| Crystal | Space group | Case | Method | Remark | Se 3d XPS chemical shift vs. Se on the As site (q = +1) [eV] | Initial-state component of the Se 3d XPS chemical shift, referenced to selenium substituting for arsenic in the +1 charge state [eV] | Final-state contribution to the Se 3d core-level shift relative to Se on the As site in charge state +1 [eV] |
|---|---|---|---|---|---|---|---|
| zinc-blende GaAs | F-43m | Se on As's site next to Si on As's site, charge 0, atom: Se with 4 Ga at 2.54 to 2.60 Å, part of the defect | r²SCAN ΔSCF | such values missed their lab check, which had only other elements; one k-point can split like atoms by about 0.3 eV | -0.28 | -0.28 | 0.00 |